Calculations on Pb4Cd2TeSe5 in C2 with r2SCAN+SOC (remark: doubtful: it includes the strain energy of another functional's geometry) yield an energy of mixing from Pb2CdSe3 and Pb2CdTe3 in the Immm structure of 7.268 meV/atom.